Calculated properties

According to r2SCAN, Co4Al5Si (C2/m) has a formation energy of -0.38 eV atom⁻¹. At the r²SCAN+rVV10 level, K2NaTlAs2 (Ibam) shows a formation energy of -0.50 eV atom⁻¹. According to r2SCAN, VMnRh6 (P4/mmm) has a formation energy of -0.33 eV atom⁻¹. At the r2SCAN level, CaPdAlSi2 (I-4m2) shows a formation energy of -0.66 eV atom⁻¹. According to r2SCAN, BiCdVO5 (Pna21) has a formation energy of -1.94 eV atom⁻¹. As measured, ZnS (sphalerite, F-43m) has a formation enthalpy of -202.9 kJ/mol (298 K). At the r2SCAN level, ZnS (P3m1) shows a formation energy of -0.98 eV atom⁻¹. According to r²SCAN+rVV10, C14H8Br2O2 (P21212) has a formation energy of -0.07 eV atom⁻¹. According to r2SCAN, K6MgO4 (P63mc) has a formation energy of -1.51 eV atom⁻¹. According to r2SCAN, YPd3Zn2 (P63/mmc) has a formation energy of -0.73 eV atom⁻¹. According to r²SCAN+U+rVV10, Cu5RhBr12 (C2/m) has a formation energy of -0.47 eV atom⁻¹. At the r2SCAN level, V4Ru3Rh (P4/mmm) shows a formation energy of -0.29 eV atom⁻¹. At the r²SCAN+rVV10 level, C14H18MgO (C2/c) shows a formation energy of -0.12 eV atom⁻¹.